Compound; Space group; Case; Functional; Remark; Result
Ti₁₂CO₃N₂; Cmm2; -; DFT-r2SCAN; -; formation enthalpy -1.61 eV/atom
Ba₂Cu₃O₅; Immm; (010) surface plane, thickness t = 5.9 Å; HISS; -; computed energy band gap 0.00 eV
Ca₃CuIn₃Si₂; P-62m; -; DFT-PBEsol; -; formation enthalpy -0.43 eV/atom
ZrSi2-type HfGe₂; -; (110) surface plane, thickness t = 7.3 Å; MACE-MPA-0 (machine-learned potential); -; surface energy 1.58 J/m2
Ca₂PtP; Amm2; -; DFT-PBEsol; -; min. optical phonon freq. at Γ (imag. as negative) 82.35 cm⁻¹
BaAg4Zn; P-6m2; -; MACE-MPA-0 (machine-learned potential); -; "isotropic shear modulus μ (Hill approximation) 17.40 GPa; E_VRH 46.54 GPa; C11 65.82 GPa; C12 33.25 GPa; C13 38.83 GPa; C33 80.68 GPa"
RuRh₄Al₅; P4/mmm; -; DFT-PBEsol; -; min. optical phonon freq. at Γ (imag. as negative) 80.89 cm⁻¹
Mo₄SSeTe₆; Cm; neutral Se_{Te} center (site 3 of 6), 24-atom supercell, elemental reference states; rVV10; -; formation energy E_f -0.60 eV
Ti₃Ta₃C₄Si₂; P-3m1; neutral Nᵢ center, supercell of 48 atoms; PBEsol+DMFT; -; "maximum PM-phase persistent d-shell moment 0.094 Bohr magnetons; maximum instantaneous local moment of a d shell 1.562 Bohr magnetons"
ZnTe; R-3m; neutral V_{Zn} center, 28-atom supercell, Te-rich conditions; DFT (LDA); doubtful: it includes the strain energy of another functional's geometry; formation energy E_f 1.02 eV
AgIn₄Bi; Pm; Pb_{In} center (site 3 of 4), doped with 25% lead; DFT-HSE06; -; DOS within ~0.4 eV of E_F 0.396 states/eV per atom
ThRh₂B₂C; I4/mmm; -; MS-B86bl; doubtful: it includes the strain energy of another functional's geometry; formation enthalpy -0.69 eV/atom
La₂PdGa₁₀; I4/mmm; -; DFT-PBEsol; -; bulk elastic modulus 82 GPa
PbTe₂; Pnnm; (010) surface plane, thickness t = 11.8 Å; DFT-r2SCAN; -; computed direct band gap 0.340 eV
Mg2ZnS3; Cc; In substituting for Zn, 1 in 6; SOGGA; doubtful: the moment doesn't fit the electron count, so bands are partly filled on this k-mesh; "total magnetization of the cell 0.888 Bohr magnetons; maximum site-projected spin moment 0.223 Bohr magnetons"
CaLaGaS₄; P2₁/m; -; DFT-r2SCAN; -; direction-averaged hole mass m_h (harmonic mean) 0.628 m_e